Simulation summary

- W4Mo3N7 in P-6m2, P-6m2-type order, 7% pairs of dissimilar atoms: revPBE (remark: doubtful: it includes the strain energy of another functional's geometry) ΔE relative to the P-6m2 ordered structure (21% unlike pairs) 13.23 meV per atom